r²SCAN+SOC predicts that LaCuHgAu in Amm2 (1 + 1 superlattice) has an average DOS within approximately ±0.4 eV of the Fermi level of 0.522 states/eV per atom.